Experiment gives Y2S3 (P21/m) a refractive index of 2.61 (at 589 nm). With GGA-PBEsol, we obtain for Y2S3 (space group P-3m1) a lowest zone-centre optic mode frequency (negative when imaginary) of 91.07 cm^-1, a ⟨ε$_{∞}$⟩ of 7.467 and an isotropically averaged refractive index n(λ → ∞) of 2.733.
With PET-MAD-S 1.6 (machine-learned potential), we obtain for GaBF$_{4}$ (space group I$\bar{4}$2m) a lowest zone-centre optic mode frequency (negative when imaginary) of -32.49 cm^-1.
Calculations on GaInAg$_{2}$ (space group P4/mmm) with SevenNet-l3i5 (machine-learned potential) yield a lowest zone-centre optic mode frequency (negative when imaginary) of 26.09 cm^-1.
With Stillinger-Weber (force field), we obtain for Hg$_{3}$Se$_{2}$Te (space group Pmm2) a lowest zone-centre optic mode frequency (negative when imaginary) of 29.82 cm^-1.
With SevenNet-l3i5 (machine-learned potential), we obtain for Pd$_{4}$Ru$_{2}$Sc$_{3}$Zr$_{3}$ (space group I4/mmm) ((110) in-plane biaxial strain of +1.6%, no out-of-plane cell relaxation) a lowest zone-centre optic mode frequency (negative when imaginary) of -33.76 cm^-1.
Calculations on wurtz-stannite CdCu$_{2}$SiSe$_{4}$ (+3% axial strain along [010] at fixed cross-section) with HSE yield a lowest zone-centre optic mode frequency (negative when imaginary) of 44.97 cm^-1.
Calculations on Cs$_{2}$SbO$_{3}$F (space group I4mm) with SevenNet-0 (machine-learned potential) yield a lowest zone-centre optic mode frequency (negative when imaginary) of 62.10 cm^-1.
Calculations on Sn2TiS3Se3 (space group P3m1) with DFT-LDA yield a lowest zone-centre optic mode frequency (negative when imaginary) of 22.61 cm^-1.
With GGA-PBEsol, we obtain for Cd$_{2}$Hg$_{2}$Se$_{3}$Te (space group Pm) (under biaxial strain of +1.5% in the (100) plane) a lowest zone-centre optic mode frequency (negative when imaginary) of 21.74 cm^-1.
Calculations on CrB-type ScSi (space group Cmcm) (-3% uniaxial strain along [010], other dimensions held) with DFT-LDA yield a lowest zone-centre optic mode frequency (negative when imaginary) of 201.5 cm^-1.
With r²SCAN, we obtain for CmPt$_{2}$ (space group Fd$\bar{3}$m) a lowest zone-centre optic mode frequency (negative when imaginary) of 42.06 cm^-1.
Calculations on In4GaSb5 (space group Imm2) with PET-OMAD-S (machine-learned potential) yield a lowest zone-centre optic mode frequency (negative when imaginary) of 33.69 cm^-1.
With PET-OMAD-S (machine-learned potential), we obtain for CdPb$_{6}$S$_{7}$ (space group I4/mmm) a lowest zone-centre optic mode frequency (negative when imaginary) of -53.63 cm^-1.
With r²SCAN, we obtain for AgYCaSrSe$_{4}$ (space group P2/m) (under biaxial strain of -0.8% in the (001) plane) a lowest zone-centre optic mode frequency (negative when imaginary) of 16.03 cm^-1, a ⟨ε$_{∞}$⟩ of 6.130 and an isotropically averaged refractive index n(λ → ∞) of 2.476.
As measured, unstrained BaAl2O4 (P63) has a refractive index of 1.683 (at 589 nm). With r²SCAN+D3(BJ)-ATM, we obtain for high-temperature hexagonal barium aluminate (+5.4% shear deformation between [1$\bar{1}$00] and [0001]) a lowest zone-centre optic mode frequency (negative when imaginary) of 46.75 cm^-1, a ⟨ε$_{∞}$⟩ of 2.857 and an isotropically averaged refractive index n(λ → ∞) of 1.690.
With HSE, we obtain for Cd$_{4}$SSe$_{3}$ (space group Pm) (under biaxial strain of +0.8% in the (001) plane) a lowest zone-centre optic mode frequency (negative when imaginary) of 38.53 cm^-1.